[DD-r2SCAN] alpha-Al2O3 (R-3c), Fe on Al's site, in its lowest form at each charge (remark: not checked against measurements): transition level above valence band (+1/0) = 1.29 eV, pressure coefficient of the transition level's height above the valence band (+1/0) = 24 meV/GPa, pressure coefficient of the transition level's depth below the conduction band (+1/0) = 26 meV/GPa
[transition-state theory on optB88-vdW//r2SCAN+rVV10] pristine Ru(0001), reaction HfCp(OMe)3 → C8H13HfO3* + H* (by C-H scission; HfCp(OMe)3 = (cyclopentadienyl)trimethoxohafnium) at a full inhibitor layer of (dimethylamino)trimethylsilane (bound by SiMe3(NMe2) → SiC5H14N* + ½ H2; 1.9 per nm²), less one molecule per cell,, surface cell area 1.57 nm², p = 10 Pa (remark: not checked against measurements; an unconfirmed saddle; with estimated vibrations): Arrhenius activation energy of the reaction from the adsorbed state (250 °C) = 0.60 eV, log10 of the rate constant of the reaction from the adsorbed state in s⁻¹ (250 °C) = 7.3, log10 of the reverse rate constant in s⁻¹ (250 °C) = 5.9, log10 of the reaction probability per collision (250 °C) = 0.0
[r2SCAN+rVV10] Cu_5 cluster adsorbed on the α-cristobalite SiO2(101) surface at a coverage of 4.9 single silanols/nm², most stable horizontal arrangement (remark: may include a change of the surface itself; the flat form isn't level): shortest Cu-Cu distance within the cluster = 2.30 Å, shortest distance to a surface O atom = 1.99 Å, net Bader charge on the cluster = 0.10 e, net Hirshfeld spin moment on the cluster = 0.9 μB, adhesion energy against the free cluster frozen in this shape (positive if bound) = 1.75 eV
[r2SCAN-D4//ωB97X-D3(BJ)] polar dissociation of an isolated CHFClBr molecule to CHFBr⁺ and Cl⁻ by electron impact (remark: not checked against measurements): thermochemical threshold energy at 0 K = 8.13 eV
[hybrid DFT (HSE06)] O vacancy with added H near the amorphous HfO2/amorphous InGaZn4O7 interface, 5.4 Å into the a-HfO2 from interface 1 (remark: one site in one model; the defect moves or rebonds away from this site; a lower structure may be missing; the passivant doesn't stay bonded at the defect; not checked against measurements): binding energy (positive if bound) relative to interstitial H 4.7 Å into the amorphous HfO2 (Fermi level at the VBM of amorphous InGaZn4O7) = -0.25 eV, binding energy (positive if bound) relative to interstitial H 4.7 Å into the amorphous HfO2 (Fermi level at mid-gap of amorphous InGaZn4O7) = -0.25 eV, binding energy (positive if bound) relative to interstitial H 4.7 Å into the amorphous HfO2 (Fermi level at the CBM of amorphous InGaZn4O7) = -0.25 eV
[LAK + Boltzmann transport with a constant relaxation time] A15 Mo3Ge (Pm-3n), r2SCAN-relaxed structure (remark: the same calculation in r2SCAN missed its lab check on Hall coefficients for a constant mean free path; the mean Hall coefficient's sign depends on the scattering that is assumed): ordinary weak-field Hall coefficient at 295 K (negative if electron-like) = 0.307 ×10⁻¹⁰ m³/C
[optB88-vdW//r2SCAN+rVV10] wz-CoO(0001) with 5.7 bridging OH nm⁻², as a model of the native oxide on cobalt, reaction OH* + EtOH → OEt* + H2O (EtOH = ethanol), supercell area of 1.40 nm² (remark: not checked against measurements; this method nearly closes the oxide's gap): reaction energy (from the separated reactants to the adsorbed products) = -1.36 eV, reaction energy (from the separated reactants to the separated products) = 0.07 eV, reaction energy (from the separated reactants to the separated products, with the surface annealed) = -0.21 eV, desorption energy of the gaseous product = 1.43 eV
[rev-vdW-DF2//r2SCAN+rVV10] Zr(NEtMe)4 adsorbed on Si(100)-(2×1), with one OH and one H on each dimer, and every OH on the same side of the row, intact molecule, surface coverage 0.42 nm^-2 (remark: not checked against measurements; at best metastable, as a reacted form is lower in r2SCAN+rVV10): adsorption energy (negative if bound) = -0.99 eV
[r2SCAN+rVV10] interstitial Mo inside the layer in free-standing monolayer MoS2 (2H) under 2% biaxial tension (remark: such values missed their lab check): transition level above valence band (+1/0) = 0.10 eV, transition level below conduction band (+1/0) = 1.19 eV, transition level relative to the vacuum level (+1/0) = -5.91 eV, transition level above valence band (0/-1) = 1.70 eV, transition level below conduction band (0/-1) = -0.40 eV, transition level relative to the vacuum level (0/-1) = -4.32 eV
[DFT (r2SCAN)] non-crystalline In–Ga–Zn oxide with [In]:[Ga]:[Zn] = 1:2:1, Ga atom (bonded to 4 O and 1 H; to 5 O without the defect; 1.79 Å from the defect) at interstitial H (charge -1; as H on metal; nearest metals Zn at 1.6 Å, Ga at 1.8 Å, In at 3.1 Å, Ga at 3.2 Å and Ga at 3.2 Å) (remark: not checked against measurements; a learned potential made the glass; usually not the lowest form at this charge; without the cell's charged background, about 0.2 eV higher per unit of positive charge; with the core hole its sign may differ): initial-state Ga 1s binding-energy shift (relative to its element's mean in the defect-free film) = -0.60 eV, initial-state Ga 1s binding-energy shift (relative to the same atom without the defect) = -0.31 eV
[HSE06-D3(BJ)//r2SCAN+rVV10] a-HfO2 (6.7 OH/nm²), reaction O-H* + HfCp2Cl2 → O-Hf(C5H5)2Cl* + HCl (HfCp2Cl2 = dichlorobis(cyclopentadienyl)hafnium) at a full inhibitor layer of (dimethylamino)trimethylsilane (bound by SiMe3(NMe2) + H* → SiC3H9* + C2H7N; 2.5 per nm²), less one molecule per cell,, supercell area of 1.19 nm² (remark: not checked against measurements; one patch of a glass that a learned potential made): reaction energy (from the separated reactants to the separated products) = -0.14 eV
[HSE06 (relaxed in HSE06) + transition-state theory with r2SCAN prefactors] interstitial H in amorphous InGaZnO4 (cooled at 270 K/ps), 168-atom sample no. 1 (remark: a learned potential made the glass; the activation energy is too high, to judge by measurements): log10 of the defect's diffusivity in cm²/s (charge +1, at 100 °C) = -19.1, log10 of the defect's diffusivity in cm²/s (charge +1, at 200 °C) = -15.2, log10 of the defect's diffusivity in cm²/s (charge +1, at 300 °C) = -12.7, log10 of the defect's diffusivity in cm²/s (charge +1, at 400 °C) = -10.9